* orthorhombic zinc cadmium sulfide ZnCd₂S₃ [#36]: PBEsol calculated density 4.695 g/cm3, nearest-neighbor distance averaged over all atoms 2.389 Å, unit-cell parameter a 12.04 Å, length of lattice vector b 6.954 Å, c 6.529 Å, average nearest-neighbor distance around Zn (CN = 4) 2.325 Å
* Ga4AlAs2P2Sb [Cm]: PBEsol calculated density 4.679 g/cm3, nearest-neighbor distance averaged over all atoms 2.410 Å, unit-cell parameter a 20.79 Å, length of lattice vector b 4.008 Å, c 5.660 Å, β angle of the conventional unit cell 105.7 degrees
* orthorhombic PdCoNi₅AgIn₄ [#25]: PBE calculated density 8.371 g/cm3, nearest-neighbor distance averaged over all atoms 2.571 Å, unit-cell parameter a 4.439 Å, length of lattice vector b 5.158 Å, c 8.889 Å, average nearest-neighbor distance around Ni (CN = 10) 2.607 Å
* WMoS4 [Cmmm]: r2SCAN calculated density 6.118 g/cm3, nearest-neighbor distance averaged over all atoms 2.376 Å, unit-cell parameter a 8.251 Å, length of lattice vector b 8.252 Å, c 3.253 Å, average nearest-neighbor distance around S (CN = 3) 2.385 Å
* Mg5ZnO6 [P-4m2]: PBE calculated density 2.624 g/cm3, nearest-neighbor distance averaged over all atoms 1.988 Å, unit-cell parameter a 5.640 Å, c 5.626 Å, average nearest-neighbor distance around Mg (CN = 4) 1.989 Å, average nearest-neighbor distance around Zn (CN = 4) 2.011 Å
* orthorhombic AlIn₃PAs₃ [#38]: PBEsol calculated density 4.991 g/cm3, nearest-neighbor distance averaged over all atoms 2.505 Å, unit-cell parameter a 4.197 Å, length of lattice vector b 8.391 Å, c 11.85 Å, average nearest-neighbor distance around In (CN = 4) 2.597 Å
* trigonal vanadium aluminum antimonide VAlSb [#151]: PBE calculated density 6.459 g/cm3, nearest-neighbor distance averaged over all atoms 2.755 Å, unit-cell parameter a 5.020 Å, c 7.057 Å, average nearest-neighbor distance around Sb (CN = 14) 3.017 Å
* monoclinic Cd₅SSe₂Te₂ [#8]: PBE calculated density 5.325 g/cm3, nearest-neighbor distance averaged over all atoms 2.677 Å, unit-cell parameter a 14.80 Å, length of lattice vector b 4.470 Å, c 10.94 Å, β angle of the conventional unit cell 119.7 degrees